## tetragonal YRh$_{2}$Si$_{2}$ (space group I4/mmm)
phonons alone in r2SCAN, at 300 K results
electron mean free path λ at 300 K (r2SCAN): 9.5 nm